ordered Sc0.25In0.5Ga0.25N (C2/m, no. 12) ((010) biaxial strain, ε = +3%) was studied in DD-RSH-CAM, where its calculated band gap equals 1.50 eV.

Within DFT (r2SCAN), Ta2AlCo5 (C222, no. 21) is found to have a lowest optical phonon at the zone centre (negative if imaginary) of 97.21 cm⁻¹.

Within DFT (PBEsol), Sc2Y (I4/mmm, no. 139) is found to have a volume of 25.9 Å³/atom.

ordered YInSe2.5S0.5 (Cm, no. 8) (-3% uniaxial strain parallel to [001]) was studied in PET-OMat-S+D3(BJ) (machine-learned potential), where its energy relative to the unstrained cell equals 3.810 meV/atom and its uniaxial stress, positive in tension equals -1.469 GPa.

Ba10LaMg (I4/mmm, no. 139) was studied in DFT (r2SCAN), where its bulk modulus equals 9 GPa.

Within hybrid DFT (HSE06), Ti4GaPb (P-6m2, no. 187) is found to have an elastic constant C44 of 63.81 GPa, a Poisson's ratio (Hill average) of 0.282, a longitudinal speed of sound in a polycrystal of 5.333 km/s, a transverse speed of sound in a polycrystal of 2.937 km/s and an elastic Debye temperature of 376.1 K.

Measurements on VFe (Pm-3m) find an ordered moment of 1.14 μB (CsCl type, ordered, for Fe, approximate, derived from sublattice moments of 80% ordered sample). Within AM05, CsCl-type VFe is found to have a density of states within about 0.2 eV of the Fermi level of 1.398 states/eV per atom, a mean Fermi velocity of 2.712 10⁵ m/s, a spin polarisation near the Fermi level of 59.60 % and a largest spin moment on one atom of 0.881 μB.

Within PBEsol on HSE06 bands+SOC, LiSr2AsO (P4/mmm, no. 123) is found to have an electron mobility at 300 K (mean over directions) of 138.5 cm²/(V s), an electron mobility at 300 K (in the basal plane) of 136.9 cm²/(V s), an electron mobility at 300 K (along c) of 141.7 cm²/(V s), a hole mobility at 300 K (mean over directions) of 126.6 cm²/(V s), a hole mobility at 300 K (in the basal plane) of 59.68 cm²/(V s) and a hole mobility at 300 K (along c) of 260.5 cm²/(V s).

K2S2O5 (P2_1/m, no. 11) ((001) biaxial strain, ε = -2.25%) was studied in DFT (r2SCAN), where its lowest optical phonon at the zone centre (negative if imaginary) equals 56.99 cm⁻¹.

BaAl2Cd2 (I4/mmm) was studied in hybrid DFT (HSE06), where its lowest optical phonon at the zone centre (negative if imaginary) equals 46.67 cm⁻¹.

Within DFT (PBEsol), IrPd (P-6m2) is found to have a volume of 14.3 Å³/atom.

Within DFT (PBEsol), In6N3PAs2 (P31m, no. 157) is found to have a density of states within about 0.4 eV of the Fermi level of 0.155 states/eV per atom, a shear modulus (Hill average) of 26.24 GPa, a Young's modulus (Hill average) of 70.94 GPa, an elastic constant C11 of 110.9 GPa, an elastic constant C12 of 62.93 GPa and an elastic constant C13 of 54.86 GPa.